Cs₂NaAu₃(CN)₆ (#194) / DFT (r2SCAN) / Vzz at the C nucleus: -6.01 ×10²¹ V/m²
La₆PtIn₃ (#58) / DFT (r2SCAN) / Vzz at the Pt nucleus: 42.7 ×10²¹ V/m² / quadrupole asymmetry parameter for platinum: 0.39
AuIrF6 (P-1) / DFT (r2SCAN) / Vzz at the Au nucleus: -17.3 ×10²¹ V/m² / quadrupole asymmetry parameter for gold: 0.42 / absolute value of eQV_zz/h at the gold nucleus: 229 MHz / highest Au NQR frequency: 118 MHz / Vzz at the Ir nucleus: -27.3 ×10²¹ V/m² / quadrupole asymmetry parameter for iridium: 0.82
Rb2Pd2NpTe4 (C2/m) / r2SCAN+rVV10 / Vzz at the Rb nucleus: -2.42 ×10²¹ V/m² / quadrupole asymmetry parameter for rubidium: 0.33 / absolute value of eQV_zz/h at the rubidium nucleus: 7.80 MHz / highest Rb NQR frequency: 3.97 MHz / Vzz at the Pd nucleus: -8.03 ×10²¹ V/m² / quadrupole asymmetry parameter for palladium: 0.90
Rb2IrBr2F4 (I4/mmm) / DFT (r2SCAN) / Vzz at the Ir nucleus: -41.2 ×10²¹ V/m² / quadrupole asymmetry parameter for iridium: 0.00
BaLaIr (#164) / r2SCAN+rVV10 / Vzz at the La nucleus: -2.00 ×10²¹ V/m²
ordered Hf₂.₅Ti₀.₅Fe₂ (#123) / DFT (r2SCAN) / Vzz at the Ti nucleus: 1.51 ×10²¹ V/m² / quadrupole asymmetry parameter for titanium: 0.00 / absolute value of eQV_zz/h at the titanium nucleus: 9.00 MHz / highest Ti NQR frequency: 1.93 MHz
BaPt₂Si₂ (#15) / DFT (r2SCAN) / Vzz at the Pt nucleus: 21.3 ×10²¹ V/m² / quadrupole asymmetry parameter for platinum: 0.88